Simulation summary

Task: estimate the r2SCAN meta-GGA result for C54 TiSi2 with Ta substituted on Ti sites at the (113) twin boundary (on the Ti site 1.2 Å from the boundary plane, 1 solute atom per 0.72 nm², a < b < c setting) (remark: not checked against measurements).
Answer: segregation energy relative to a substitutional site in bulk TiSi2 (negative = favorable segregation) 0.24 eV